Computed values

* Ca₂Zn₃Ga₄Al (P4̄m2, #115), neutral calcium self-interstitial, supercell size: 30 atoms: DFT (PBEsol) DOS within ~0.4 eV of EF 0.257 states/eV per atom
* In₃NSb₂ (I4̄m2, #119): v2-sregTM DOS within ~0.4 eV of EF 0.251 states/eV per atom
* ordered NbWS₃.₅Se₀.₅ (P1, #1): rVV10 DOS within ~0.4 eV of EF 0.514 states/eV per atom
* Sr5Zn6 (C2/m), Ga substituting for Zn (site 3 of 3), 1 in 18: DFT (PBEsol) DOS within ~0.4 eV of EF 0.822 states/eV per atom
* Sr₂Pt₄Al₃Si (C222, #21), neutral silicon self-interstitial, supercell size: 30 atoms: DFT (PBEsol) DOS within ~0.4 eV of EF 0.451 states/eV per atom
* SrAuCuGe₂ (I4̄m2, #119), aluminum substitutional on germanium, 1 out of 10: optB88-vdW DOS within ~0.4 eV of EF 0.340 states/eV per atom
* MgRh₃In₂ (P4/mmm, #123), lead substitutional on indium, 1 out of 8: DFT-LDA (remark: doubtful: the average over energy may be far from the value at the Fermi level itself, and can even change the other way) DOS within ~0.4 eV of EF 0.319 states/eV per atom
* ordered Mg₀.₇₅Zn₀.₂₅La (P4/mmm, #123): DFT-LDA DOS within ~0.4 eV of EF 0.975 states/eV per atom
* Mg2HfZrRh4 (P4/mmm), Ta substituting for Hf, 1 in 4: r2SCAN meta-GGA DOS within ~0.4 eV of EF 0.339 states/eV per atom
* NbMoSe₄ (R3m, #160), neutral niobium self-interstitial, supercell size: 24 atoms: rVV10 (remark: doubtful: the average over energy may be far from the value at the Fermi level itself, and can even change the other way) DOS within ~0.4 eV of EF 0.490 states/eV per atom
* Ti₂ZnGa (P4/mmm, #123), neutral gallium-on-zinc antisite, supercell size: 32 atoms: r2SCAN meta-GGA DOS within ~0.4 eV of EF 0.774 states/eV per atom
* Y₅SiSe₅ (P1̄, #2), neutral selenium self-interstitial, supercell size: 33 atoms: DFT (PBEsol) (remark: doubtful: it relaxed to a cell whose proportions differ from the given one's by over 8%) DOS within ~0.4 eV of EF 0.254 states/eV per atom